Computed values

zinc-blende ZnS in F-43m, no. 216, sodium on the zinc site, in the growth that favours it most, with chemical potentials relative to the elements of -1.94 eV for Na and -1.88 eV for Zn / r2SCAN with HSE06 band edges (remark: not checked against measurements) / formation energy E_f of the defect with charge +1 for a Fermi level at the top of the valence band 2.09 eV / formation energy E_f of the defect with charge -1 for a Fermi level at the top of the valence band 2.19 eV / formation energy with the Fermi level at midgap 0.50 eV
pristine Ir(111) slab, band of the antisymmetric C-H stretch of CH2 bonded to C and Ir (one mode per cell) at the reacting site after the step ZnEt2 → ZnEt* + Et*, 1.0 nm² cell / r2SCAN+rVV10 (remark: noisy force constants; the product may have lower forms) / longitudinal interatomic force constant (Cartesian IFC) of the bond 29.4 eV/Å²
HfZrO4 in Pc, C on O's site next to Mg on Hf's site, polar orthorhombic phase, Hf and Zr in alternate (001) planes, charge -2, on the O site with 2 Hf at 2.04 to 2.14 Å and 1 Zr at 2.17 Å, atom: C with 1 O at 1.53 Å, 2 Zr at 2.13 to 2.47 Å, 1 Hf at 2.18 Å and 1 Mg at 2.21 Å, part of the defect / HSE06 ΔSCF on r2SCAN geometries (remark: such values missed their lab check) / C 1s core-level binding energy shift relative to substitutional C on the O site in charge state -2 2.19 eV
cubic Y2O3 in Ia-3, N on O's site next to a vacancy of Y, charge +2, on the Y site with 6 O at 2.25 to 2.33 Å / r²SCAN / net Bader charge of one oxygen atom located 3.4 Å from the centre of the defect -1.41 e / net Bader charge of one oxygen atom located 3.6 Å from the centre of the defect -1.48 e / net Bader charge of one yttrium atom located 3.7 Å from the centre of the defect 2.19 e / net Bader charge of one oxygen atom located 3.8 Å from the centre of the defect -1.48 e / net Bader charge of one yttrium atom located 3.8 Å from the centre of the defect 2.19 e / net Bader charge of one oxygen atom located 4.1 Å from the centre of the defect -1.46 e
SiO2 on biaxially strained Si0.75Ge0.25(001) (in-plane lattice constant of Si), Si dangling bond (backed by two Si and one Ge, a centre of the Pb family) with added O near the interface, 0.9 Å into the Si0.75Ge0.25 from interface 1 / r²SCAN (remark: one site in one model; the site was built around H, so may be tight; a lower structure may be missing; the passivant also bonds to other atoms; includes a wider rearrangement of the stack; its rebonding leaves an atom further out short of a bond; not checked against measurements) / passivation energy ΔE_pass w.r.t. molecular O2 at EF − E_VBM = Eg/2 in Si0.75Ge0.25 (< 0 if exothermic) -4.91 eV / passivation reaction energy (negative if exothermic) from H2O, releasing H2 (Fermi level at mid-gap of Si0.75Ge0.25) -2.42 eV
CdS in F-43m, in tension along [100], other stresses relaxed / r²SCAN (remark: not checked against measurements; in r2SCAN an instability sets in before the peak) / engineering tensile strain at peak stress 52.5 %
oxidation of the Ge–Si bond in the SiGe cluster model Ge(SiH3)(OH)2-SiH3 by H2O2 in aqueous solution, no further explicit waters, etchant at 1 mol/L, multistep oxidation / r2SCAN-D4/SMD//B3LYP-D4 (remark: this method missed its lab check; ωB97M-V's barriers for Ge and SiGe are far above those from measured etch rates) / ΔG‡ at 25 °C (maximum rise in G from the reactants or any prior minimum) 102.2 kJ/mol / log10 of the Eyring rate constant per bond (s⁻¹) at 25 °C and 1 M etchant -5.1
gas-phase ion-pair formation e⁻ + TiCl3(hfac) → TiCl2(hfac)⁺ + Cl⁻ + e⁻, hfac: hexafluoroacetylacetonato / ωB97M-V//ωB97X-D3(BJ) (remark: not checked against measurements) / 0 K thermochemical threshold energy 7.26 eV
Cu in Fm-3m, no. 225, solute Sb on the (100) surface, unreconstructed, with the step along [011], on the vicinal (9 -1 1) surface with terraces 11.4 Å wide, one Sb per 7.6 Å of step, with Sb as an adatom on the terrace / PBEsol / Δz above the unrelaxed top layer of the terrace 1.77 Å / nearest Sb–Cu separation 2.54 Å
(Zn, Hf) co-doped layered hexagonal AlN with 8.33% Zn and 8.33% Hf on the cation sites, layers held flat, clamped to the wurtzite phase's (0001) plane at -3% biaxial strain, one quasi-random Al40Zn4Hf4N48 cell / HSE06 on r2SCAN+rVV10 geometries (remark: not checked against measurements) / energy above the wurtzite film 586.5 meV per formula unit
ZnO, barium on the zinc site, neutral, 1e20 defects/cm³, averaged over directions / PBEsol (partly with r2SCAN force constants) + T-matrix and Boltzmann transport (remark: the same calculation in r2SCAN missed its lab check; may not be converged in the phonon mesh) / drop in κ_lat at T = 300 K 46 % / increase in thermal resistivity at 300 K 18 m K/kW
(101)-oriented alpha-cristobalite SiO2 with a silanol number of 4.9 OH/nm2 (all single silanols), reaction O-Zr(C5H5)(NMe2)2* + NH3 → O-Zr(NH2)(NMe2)2* + CpH (co-reactant's ligand exchange; following O-H* + ZrCp(NMe2)3 → O-Zr(C5H5)(NMe2)2* + HNMe2; the grafted Zr is bonded to one O of the surface), 1.63 nm² cell / r2SCAN+rVV10 (remark: not checked against measurements) / adsorption energy E_ads of the reactant (negative = exothermic) -0.70 eV / overall reaction energy ΔE (isolated reactants → isolated products) 1.11 eV / overall reaction energy at the most favourable site found (isolated reactants → isolated products) 1.04 eV / reaction energy ΔE from non-interacting reactants to adsorbed products, desorption not included 0.58 eV / ΔE_des (gaseous product) 0.53 eV
fluorine grain-boundary diffusion along the CSL Σ5 (310)[001] symmetric tilt boundary in face-centred cubic rhodium / PBEsol (remark: the same calculation in r2SCAN missed its lab check) / E_seg relative to the most stable bulk Rh site (negative = bound) -1.56 eV
the aqueous cleavage of the Ga-N bond of Ga(OH)F(H2O)-NHGa(OH)2(H2O) (a cluster model of GaN) by OH⁻, 3 further explicit waters, etchant at 1 mol/L, hydrolysis / PBE0-D3(BJ)/SMD//B3LYP-D4 (remark: this method missed its lab check; the change with temperature is unreliable; the metal has fewer neighbors than in many solids, so may react far more easily than its film; the metal may hold too few waters; ωB97M-V's barriers on metals are below measured ones; forms with a further bridge, which can be much lower, were left out) / log10 of the Eyring rate constant per bond (s⁻¹) at 80 °C and 1 M etchant 4.5
AlN, magnesium on the aluminum site next to magnesium on the aluminum site, charge 0, spin 1, about Cs symmetry, nucleus: Al with 4 N at 1.89 to 1.90 Å, 5.76 Å from the atom with the most spin / HSE06 (remark: the isotropic part lacks core polarization) / principal ²⁷Al hyperfine coupling of smallest magnitude 4.00 MHz / principal ²⁷Al hyperfine coupling of second-largest magnitude 4.05 MHz / aluminum-27 A-tensor principal value with the largest magnitude 4.80 MHz
wurtzite GaN(0001) capacitor with short-circuited V(110) electrodes, 8 cation planes thick, bcc V strained to fit the film, single domain / LDA on r2SCAN+rVV10 geometries (remark: the same calculation in r2SCAN+rVV10 missed its lab check; an interface reacted; a band edge is near the Fermi level in r2SCAN+rVV10, so carriers may spill into the film; includes any change in the interface's bonding) / change in electron Schottky barrier height on polarization reversal (P away from minus toward the electrode) -1.04 eV
monoclinic HfO2 in P21/c, Lu on Hf's site next to Lu on Hf's site, charge -1, spin 1/2, about C1 symmetry, nucleus: Lu with 7 O at 2.15 to 2.32 Å, part of the defect, 2.3 Å from the atom with the most spin / PBEsol on HSE06 geometries (remark: this charge is never the stable one; the isotropic part lacks core polarization) / isotropic hyperfine constant a_iso of lutetium-175 -18.1 MHz / anisotropic ¹⁷⁵Lu hyperfine constant b (A∥ = a + 2b) 2.66 MHz
Si0.5Ge0.5(100) terminated with OH on the Si and H on the Ge of every mixed Si–Ge dimer, in an alternating arrangement along the row, recoil ejection of Si(OH) from the surface, kick along the outward normal to the group Si(OH) as a whole, which has 3 Si-Ge bonds to the surface and whose Si lies 2.10 Å below the highest atom, 1.22 nm² cell at 0 K / HSE06 on r2SCAN geometries (remark: not checked against measurements) / frozen-geometry removal energy E_rem of neutral Si(OH) 5.78 eV
C diffusion along the Rh(111)/Ta-terminated WC-type TaN(0001) coincidence interface, matched at 16:13 surface cells, rotated by 13.9°, TaN strained by 1.5% and 1.5% / RPBE (remark: the same calculation in r2SCAN missed its lab check; an idealized interface; metastable, as the host can rebuild around the defect) / E_seg relative to the most stable bulk Rh site (negative = bound) -0.68 eV
zb-AlN:Li,Hf with Li on 8.33% and Hf on 16.7% of cation sites, stress-free, one quasi-random Al36Hf8Li4N48 cell / r²SCAN (remark: not checked against measurements) / a-axis lattice constant 4.484 Å
gas-phase dissociation SnH3(hmds) → SnH3 + hmds, hmds: bis(trimethylsilyl)amido / PBE0-D3(BJ)//ωB97X-D3(BJ) (remark: not checked against measurements) / bond cleavage energy at 0 K 3.28 eV
amorphous Ga-Zn oxide (Ga:Zn = 5:1), O atom (bonded to 2 Ga and 1 Zn; 2.30 Å from the defect) at interstitial H (charge -1; as H on metal; nearest metals Ga at 1.5 Å, Zn at 2.1 Å, Ga at 2.5 Å, Ga at 2.8 Å and Ga at 2.9 Å) / r²SCAN (remark: not checked against measurements; a learned potential made the glass; usually not the lowest form at this charge; without the cell's charged background, about 0.2 eV higher per unit of positive charge; with the core hole its sign may differ) / initial-state ΔBE(O 1s) vs. the O mean in the defect-free film -0.55 eV / initial-state ΔBE(O 1s) vs. the same atom without the defect -0.04 eV
hydroxylated α-Al2O3(0001) with 15.3 bridging OH/nm², reaction O-H* + Mn(iPr-amd)2 → O-Mn(iPr-amd)* + HiPr-amd (first ligand exchange; iPr-amd = N,N'-diisopropylacetamidinato), 1.37 nm² cell / r2SCAN+rVV10 (remark: not checked against measurements; a bond of the adsorbed molecule has already changed) / E_ads before reaction (negative = bound) -1.37 eV
Ge(111), with one H on each top Ge atom, etch step (*Ge)SiH(OH)2 + HF(g) + H2O(g) → *GeH + H2O(g) + SiHF(OH)2(g) (HF breaking the last Si-Ge back bond, with H2O as the proton's relay), 1.25 nm² cell / transition-state theory on RPBE//r2SCAN+rVV10 (remark: r2SCAN+rVV10 missed its lab check on barriers) / log₁₀ of the surface reaction rate constant k (s⁻¹) from the adsorbed state at 25 °C -8.1 / log₁₀ of the surface reaction rate constant k (s⁻¹) from the adsorbed state at 250 °C 0.2 / log₁₀ of the surface reaction rate constant k (s⁻¹) from the adsorbed state at 600 °C 4.5